{"formula": "CdGeTeO6", "sg": "P312", "case": "(11-20) surface, slab thickness = 7.6 Å", "xc": "r²SCAN+rVV10", "electron affinity [eV]": 6.26}
{"formula": "Pt6VTi", "sg": "P4/mmm", "xc": "DFT-r2SCAN", "lattice constant a [Å]": 3.912, "lattice constant c [Å]": 7.820}
{"formula": "Ag7Cu2", "sg": "C2/m", "xc": "DFT-r2SCAN", "volume [Å³/atom]": 16.0}
{"formula": "Be17Hf2", "sg": "R-3m", "case": "neutral Be vacancy (10-fold site), 38-atom cell", "xc": "DFT-r2SCAN", "density of states within about 0.4 eV of the Fermi level [states/eV per atom]": 0.171}